First-principles data

Compound & Symmetry & Functional & a-axis length [Å] & Unit-cell edge length b [Å] & c lattice constant [Å] & Density ρ [g/cm³] & Mean distance to the closest neighbouring atom [Å] & Average distance between Sn and its 6 nearest neighbours [Å] \\
\hline
Ca2SnTe3 & C2/m & DFT-HSE06 & 7.810 & 13.61 & 4.518 & 4.933 & 3.186 & 3.197 \\